Computed values

SiO$_2$/Si$_{0.75}$Ge$_{0.25}$(001) strained to Si, Si dangling bond (backed by two Si and one Ge, a model of the Pb1 centre) near the interface, 1.0 Å into the Si0.75Ge0.25 from interface 1, total charge -1, reaction: Si-H → bare Si + H in a nearby bond
functional: DFT-HSE06
remark: one path at one site in one model; the products have a lower arrangement; this method missed its lab check
energy of the final state relative to the neutral passivated site alone and an electron at the conduction edge of Si0.75Ge0.25: 2.55 eV